Task: estimate the DD-RSH-CAM result for a Sb interstitial (Sbᵢ) in LaSbO₄ (space group P2₁/c) (remark: further charges may be stable).
Answer: transition level ε(5+/3+) measured from the VBM 3.05 eV, transition level ε(5+/3+) measured down from the CBM 3.50 eV, transition level ε(3+/2+) measured from the VBM 4.90 eV, transition level ε(3+/2+) measured down from the CBM 1.66 eV, transition level ε(2+/+) measured from the VBM 5.04 eV and transition level ε(2+/+) measured down from the CBM 1.52 eV

Q: What does DFT-r2SCAN give for the (111) surface of orthorhombic Al₆Mn (Al-terminated, with Al and Al beneath)?
A: The electron work function is 4.28 eV.

Q: What does DFT-r2SCAN give for the (111̄) surface of TaO₂ (space group P2₁/c) (O-terminated, with O and Ta beneath)?
A: The E_surf is 1.33 J/m^2.

Task: estimate the DFT-r2SCAN result for the (101) surface of Pd₄Mn (space group I4/m) (terminated by half a plane of Mn, with Pd beneath).
Answer: site-projected magnetic moment of the outermost Mn atoms 4.27 Bohr magnetons

Task: estimate the r²SCAN+rVV10 with HSE06 band edges result for Te-site O (O_Te) in Ga₂Te₃ (space group Cc) (site 4a at 0.13 0.42 0.36, in the growth that favours it most).
Answer: ΔEf(q = 0) with the Fermi energy at the VBM 1.16 eV, ΔEf(q = -1) with the Fermi energy at the VBM 2.62 eV and ΔEf(q = -2) with the Fermi energy at the VBM 3.50 eV

Task: estimate the r²SCAN with HSE06 band edges result for interstitial K in HfO2 (space group Pca21) (remark: further charges may be stable).
Answer: unpaired-electron count n_unp at a net charge of +1 0.00 and unpaired-electron count n_unp at a net charge of 0 1

Q: What does DFT-r2SCAN give for the (001) surface of V₃Ga₂MgO₈ (space group C2/m) (terminated by half a plane of Mg, with Ga beneath, from the bulk band edges)?
A: The EA is 3.29 eV.

Task: estimate the r²SCAN+rVV10 with HSE06 band edges result for interstitial H in Be2Te7Cl6 (space group Pnnm) (in the growth that favours it most).
Answer: energy of defect formation with the Fermi level at the gap centre 1.30 eV

Task: estimate the DFT-HSE06 result for the (100) surface of Al₂SbAs (space group P4̄m2) (AlSb-terminated, with AlAs beneath, from the bulk band edges).
Answer: EA 4.10 eV

Task: estimate the DFT-r2SCAN result for the (001) surface of BaCaC₂O₆ (space group P2₁/m) (O-terminated, with C beneath, from the bulk band edges).
Answer: E_vac − E_VBM 6.78 eV

Task: estimate the r²SCAN+rVV10 result for dilute-limit P incorporation in 1T-TiTe₂ (remark: it replaces Te).
Answer: solution enthalpy at the solid solubility limit 0.84 eV and relaxation volume ΔV_rel -4.0 Å³ per solute atom

Q: What does r²SCAN+rVV10 with HSE06 band edges give for a H interstitial (Hᵢ) in Sr₅SeS₄ (space group C2/m)?
A: The transition level ε(+/-) measured from the VBM is 1.99 eV and the transition level ε(+/-) measured down from the CBM is 1.30 eV.

Task: estimate the DFT-r2SCAN result for the (101̄1) surface of Co₁₁Y₃B₄ (space group P6/mmm) (Co-terminated, with YCo₃B beneath).
Answer: electron work function 3.99 eV

Q: What does r²SCAN with HSE06 band edges give for F on Se's site in MgZnSeS (space group P3m1) (in the growth that favours it most) (remark: further charges may be stable)?
A: The ΔEf(q = +1) with the Fermi energy at the VBM is -1.21 eV and the ΔEf(q = -1) with the Fermi energy at the VBM is 4.29 eV.

Task: estimate the r²SCAN with HSE06 band edges result for an Al vacancy defect (Vac_Al) in Al₃AgAs₂Se₂ (space group P4̄m2) (site 2f at 0.5 0.5 0.26).
Answer: emission FWHM at 300 K for electron capture in charge state -1 0.19 eV

Task: estimate the DFT-r2SCAN result for the (101) surface of Ga₄V₂Zr (space group I4/mmm) (terminated by 2 Ga, with V beneath).
Answer: E_surf 1.55 J/m^2

Task: estimate the DFT-r2SCAN result for Se vacancy in zinc-blende ZnSe (space group F-43m) (remark: at or just beyond a band edge in HSE06).
Answer: transition level ε(0/2-) measured from the VBM 1.94 eV

Task: estimate the DFT-HSE06 result for the (001) surface of UNa₄O₅ (space group I4/m) (UNa4O5-terminated, with UNa4O5 beneath, from the bulk band edges).
Answer: E_vac − E_VBM 5.06 eV

Q: What does DFT-r2SCAN give for the Ba_Zn + Zn_Ba antisite pair in ZnBaO₂ (space group P3₁21) (charge: 0) (remark: ends as another defect, in which an exchanged atom lies far from the site that it was given)?
A: The formation energy of a pair of neighbouring anti-site defects is 3.03 eV.

Q: What does DFT-r2SCAN give for the (110) surface of SnPdIrMg (space group F4̄3m) (SnPdIrMg-terminated, with SnPdIrMg beneath)?
A: The electron work function is 4.37 eV.

Q: What does DFT-HSE06 give for antisite S on the As sublattice (S_As) in Ga₅As₃S₃ (space group Pmm2) (site 1c at 0.5 0 0.26)?
A: The transition level ε(+/0) measured from the VBM is 1.69 eV and the transition level ε(+/0) measured down from the CBM is 0.02 eV.

Task: estimate the r²SCAN+rVV10 result for C and N on each other's sites in ZnC4N6 (space group Pnma) (charge: 0).
Answer: formation energy of a pair of neighbouring anti-site defects 2.06 eV

Task: estimate the DFT-r2SCAN result for the (001) surface of Au₂Er₅Sb (space group I4/mcm) (Sb-terminated, with 2 Er beneath).
Answer: electron work function 4.40 eV

Q: What does DFT-r2SCAN give for dilute-limit Sb incorporation in WGe₂ (space group Pnma) (remark: it replaces Ge; with a chemical potential of 0.0 eV for the replaced atom)?
A: The solution energy E_sol (elemental solute reference) is 0.79 eV.

Task: estimate the r²SCAN+rVV10 result for NpOAt (space group P4/nmm).
Answer: formation energy per atom -2.56 eV per atom

Task: estimate the DD-RSH-CAM result for W-site Tb (Tb_W) in WOBr₄ (space group I4) (remark: further charges may be stable; 4f levels left out).
Answer: transition level ε(0/-) measured from the VBM 0.22 eV, transition level ε(0/-) measured down from the CBM 2.05 eV, transition level ε(-/2-) measured from the VBM 1.99 eV, transition level ε(-/2-) measured down from the CBM 0.29 eV, transition level ε(2-/3-) measured from the VBM 2.22 eV and transition level ε(2-/3-) measured down from the CBM 0.06 eV

Q: What does DFT-r2SCAN give for the (010) surface of M'-TaGdO₄ (terminated by 2 O, with Gd beneath)?
A: The E_surf is 0.81 J/m^2.

Q: What does DFT-r2SCAN give for the (101) surface of stannite HgCu₂GeS₄ (terminated by half a plane of Hg, with S beneath)?
A: The average surface formation energy is 0.45 J/m^2 and the isotropic part of the mean tensile surface stress is -0.3 N/m.

Q: What does r²SCAN with HSE06 band edges give for a S interstitial (Sᵢ) in spinel In₂MgS₄ (remark: further charges may be stable)?
A: The ZPL energy for electron capture by the +1 charge state is 1.75 eV, the Franck-Condon shift dFC for capture of an electron by a center of charge +1 is 0.51 eV, the avg. phonon energy (e⁻ capture at q = +1) is 30 meV, the lower bound on the HR factor for electron capture at charge +1 is 17.2, the classical barrier for nonradiative electron capture in the +1 charge state is 0.76 eV and the vertical emission energy for radiative electron capture by the +1 state is 1.24 eV.

Q: What does DFT-r2SCAN give for the (101̄0) surface of SmLiGe (space group P6̄2m) (SmLiGe-terminated, with Li beneath and, on the other side, Li-terminated, with Ge beneath)?
A: The average surface formation energy is 1.25 J/m^2 and the isotropic part of the mean tensile surface stress is -0.5 N/m.

Task: estimate the DFT-r2SCAN result for the (201̄) surface of Ti₄ZrN (space group C2/c) (N-terminated, with ZrTi₄ beneath and, on the other side, ZrTi₄-terminated, with N beneath).
Answer: average surface formation energy 2.32 J/m^2 and isotropic part of the mean tensile surface stress 0.9 N/m

Task: estimate the DFT-HSE06 result for vacancy-assisted diffusion of substitutional C on O sites in ZnO (space group P6₃mc) (wurtzite, net charge 0).
Answer: migration barrier in all three dimensions 1.99 eV and highest solute-jump saddle-point energy Esp 0.94 eV